Simulation summary

Formula & System & Method & Remark & Surface stress f along the 6.76 Å cell axis (f > 0 for tension) [N/m] & Tension-positive surface stress at right angles to the cell's 6.76 Å side [N/m] & Magnitude of the surface stress fxy (x along the 6.76 Å cell edge) [N/m] \\
\hline
a free-standing (-111) film of 2 cation layers cut from monoclinic (P21/c) ZrO2 & bare & r2SCAN+rVV10 & not checked against measurements & 3.59 & 2.34 & 0.00 \\